DFT results

W in Pm-3n, Co migration by the vacancy mechanism, on W's site, paired with a vacancy of W; PBEsol on r2SCAN geometries (remark: not checked against measurements); energy barrier for migration parallel to [001]: 2.86 eV; upper-bound activation energy for migration in three dimensions: 2.93 eV; maximum saddle-point energy of the dopant-moving jumps, with the lowest dopant–vacancy pair as zero: 2.50 eV; binding energy of the solute–vacancy pair (positive values mean binding): 0.07 eV
AlZr in Cmcm, No. 63, Zr self-interstitial; GGA-PBEsol (remark: the same calculation in r2SCAN missed its lab check on diffusion in compounds; its lowest form is Zr on Al's site plus Al interstitial); E_m along c: 0.78 eV; E_a of diffusion along [001], formation energy included, stoichiometric material at 300 °C: 4.11 eV; c-direction migration barrier E_m (reference: lowest metastable intermediate on the path): 0.67 eV
Al3Sc in Pm-3m, W migration by the vacancy mechanism, on Al's site, paired with a vacancy of Al; optB86b-vdW on r2SCAN geometries (remark: not checked against measurements; activation energies built on it missed their lab check); migration barrier in all three dimensions: 2.13 eV; maximum saddle-point energy of the dopant-moving jumps, with the lowest dopant–vacancy pair as zero: 2.13 eV
Ru2Si in Pnma, interstitial Si; GGA-PBEsol (remark: the same calculation in r2SCAN missed its lab check on diffusion in compounds; a lower path may exist); E_m (∥ a): 0.98 eV; Q_a (E_f + E_m), stoichiometric crystal at 300 °C: 4.11 eV; a-direction migration barrier E_m (reference: lowest metastable intermediate on the path): 0.38 eV; migration barrier along b: 0.84 eV; activation energy Q for diffusion ∥ b, defect formation energy plus migration barrier, stoichiometric compound at 300 °C: 3.98 eV; E_m along c: 0.90 eV
3C-silicon carbide, Cl diffusing interstitially, path: the lowest for long-range travel, charge +1; r²SCAN (remark: not checked against measurements); migration barrier: 1.62 eV
W2N in I41/amd, Cu migration by the interstitial mechanism; optB86b-vdW on r2SCAN geometries (remark: not checked against measurements; the host's order may not be its lowest); migration barrier within the (001) plane: 2.43 eV; migration barrier in all three dimensions: 2.48 eV; formation energy of the highest transition state for Cu migration, referenced to bulk Cu: 6.39 eV; true interstitial energy above the ground-state configuration on a host lattice site: 0.09 eV; direct interstitial hopping barrier (no intermediate substitutional configuration): 2.39 eV
Ta monovacancy on the Si termination of CuAl2-type Ta2Si(211), unreconstructed surface; r²SCAN (remark: this method missed its lab check on pure metals' adatoms; may include the magnetism of the slab's underside; uses lower magnetic states in which it wasn't relaxed; another, rearranged cut of this plane is lower; this ideal face wouldn't be stable in equilibrium); E_m∥, migration barrier in the [-111] direction: 1.80 eV; migration energy E_m for motion across [-111]: 3.26 eV
migration of the aluminum self-interstitial along the Σ3 (112) symmetric grain boundary ([1-10] tilt axis) in CsCl-type NiAl; GGA-PBEsol (remark: not checked against measurements); barrier height for diffusive migration along [1-10]: 1.00 eV